Task: estimate the ωB97X-D3(BJ) result for gaseous Ta(CH3)Cl2I2.
Answer: μ 1.06 D

Task: estimate the r²SCAN+rVV10//rev-vdW-DF2 result for Hf(CpH)(NH2) adsorbed on Hf/N-terminated HfN(100) (remark: the same calculation in rev-vdW-DF2 missed its lab check).
Answer: formation energy relative to Hf(s), CH$_{4}$(g), NH$_{3}$(g) and H$_{2}$(g) 3.53 eV

Task: estimate the ωB97M-V//r²SCAN+rVV10 result for SiF4 adsorbed on GaN(0001), with OH on three in four of the top Ga atoms and H2O on the rest (coverage 0.95 per nm², intact) (remark: not checked against measurements; the slab has an unscreened polarization field; the surface is metastable, as it has a lower form; a bond of the surface opens).
Answer: binding energy to the surface (negative if bound) -0.96 eV

Task: estimate the PBE0-D3(BJ)/SMD//B3LYP-D4 result for the combined attack of HF and H$_{3}$O⁺ on an InCl$_{2}$(H$_{2}$O)-OIn(OH)$_{2}$(H$_{2}$O) cluster representing In$_{2}$O$_{3}$ with In–O bond rupture in aqueous medium (pathway with the new ligand coordinating to the metal first, 3 additional explicit waters, preformed etchant complex at 1 mol/L) (remark: this method missed its lab check; the metal has fewer neighbors than in many solids, so may react far more easily than its film; the metal may hold too few waters; ωB97M-V's barriers on metals are below measured ones; forms with a further bridge, which can be much lower, were left out).
Answer: ΔG‡ at 25 °C (maximum rise in G from the reactants or any prior minimum) 36.8 kJ mol⁻¹ and decadic logarithm of the Eyring–Polanyi rate per bond in s⁻¹ at 25 °C with the pre-formed etchant complex at 1 mol dm⁻³ 6.3

Task: estimate the r²SCAN+rVV10 result for orthorhombic antipolar HfO$_{2}$ (space group No. 61, Pbca) containing barium on 6.25% of its cation sites and charge-balancing oxygen vacancies on 3.12% of its O sites (film constrained in plane to the (001) net of the polar phase, biaxially strained by -2%, own lowest-energy orientation, alloy modeled by one Hf$_{30}$Ba$_{2}$O$_{62}$ SQS) (remark: not checked against measurements).
Answer: theoretical E$_{gap}$ (counting any defect levels) 4.59 eV

Task: estimate the r²SCAN+rVV10//rev-vdW-DF2 result for Si_ad on Ir(100) (remark: the same calculation in rev-vdW-DF2 missed its lab check).
Answer: formation energy relative to SiH$_{4}$(g) and H$_{2}$(g) -2.67 eV

Task: estimate the HSE06 result for a Ga dangling bond with three N back-bonds and added NH$_{2}$ near the SiO$_{2}$ interface on the polar faces of GaN (at a depth of 0.6 Å in GaN, measured from interface 1 between its Ga face (0001) and SiO$_{2}$) (remark: one site in one model; the passivant also bonds to other atoms; its depth differs with its charge).
Answer: M$_{tot}$ (spin) for charge state +2 0.00 μB

Q: What does rev-vdW-DF2 give for a bilayer of GaSe-type GaInSe2 (Se-Ga-In-Se from the bottom) on ZrSe2 in AbC BaaB stacking (stacking written from the bottom layer up, anion sites capitalized, lattice mismatch fully accommodated by strain) (remark: not checked against measurements)?
A: The potential step (top vacuum minus bottom vacuum) is -299.8 mV, the interlayer shear mode frequency in the rigid-layer approximation is 11.4 cm^-1 and the interlayer breathing frequency ω$_{LB}$ in the rigid-layer model is 26.8 cm^-1.

Task: estimate the TASK result for a Ga dangling bond (backed by three N) with added SH near the interface of SiO2 on the polar faces of Al0.25Ga0.75N (0.6 Å into the Al0.25Ga0.75N from interface 1, the metal face, (0001), of Al0.25Ga0.75N against SiO2) (remark: one site in one model; a lower structure may be missing; the passivant also bonds to other atoms; the passivant doesn't stay bonded at the defect; the defect moves or rebonds away from this site; its depth differs with its charge; the same calculation in HSE06 missed its lab check).
Answer: +2/+1 trap level above the Al$_{0.25}$Ga$_{0.75}$N valence band edge 0.42 eV

Q: What does r²SCAN+rVV10 give for HfO$_{2}$ (polar orthorhombic, No. 29) doped with Y and Ta on 6.25% and 6.25% of the cation sites respectively (film constrained in plane to the (001) net of the polar phase, biaxially strained by -2%, own lowest-energy orientation, alloy modeled by one Hf$_{28}$Y$_{2}$Ta$_{2}$O$_{64}$ SQS) (remark: not checked against measurements)?
A: The shortest axis of the pseudocubic unit cell is 4.929 angstrom, the middle pseudocubic lattice parameter is 5.134 angstrom and the largest pseudocubic lattice parameter is 5.257 angstrom.

Task: estimate the HSE06 result for an N vacancy near the interface of Si$_{3}$N$_{4}$ on polar Al$_{0.25}$Ga$_{0.75}$N surfaces (1.5 Å deep in a-Si$_{3}$N$_{4}$ beyond interface no. 1 (metal-polar Al$_{0.25}$Ga$_{0.75}$N(0001)), 1 Ga and 2 Si around the site) (remark: one site in one model; the defect moves or rebonds away from this site; not converged with the cell's size; this method missed its lab check).
Answer: disproportionation energy U_eff for 2 D^q → D^(q+1) + D^(q−1), q = 0 -0.55 eV

Task: estimate the r²SCAN on HSE06 geometries result for the $\mathrm{Y_{Al}}$–$\mathrm{Cl_{O}}$ complex in sapphire (aluminum oxide) (charge +2, spin 1/2, about C1 symmetry, nucleus: Al with 6 O at 1.84 to 1.98 Å, 1.87 Å from the atom with the most spin) (remark: the isotropic part lacks core polarization).
Answer: ²⁷Al Fermi contact coupling A$_{iso}$ -15.5 MHz and ²⁷Al anisotropic hyperfine constant b (A∥ = a + 2b) 0.66 MHz